We ran DFT (r2SCAN) on monoclinic AsClHfO₄ in P2₁/m and found that its net magnetic moment is 0.00 μB/atom.
When barite-type ClO₄Rb is calculated with DFT (r2SCAN), the net magnetic moment is 0.00 μB/atom.
We ran DFT (r2SCAN) on CuFeVO5 in C2/c and found that its net magnetic moment is 0.00 μB/atom.
We ran HSEsol on rhombohedral Al₂S₄Zn in R3m and found that its net magnetic moment is 0.00 μB/atom.